Calculated properties

[DFT-PBEsol] Sn2Ge4Se3Te3 (Cm), (010) surface, 6.3 Å film: electron affinity = 4.24 eV
[DFT-PBEsol] scheelite-type PbWO4, (001)-oriented surface, 11.9 Å thick: electron affinity = 4.06 eV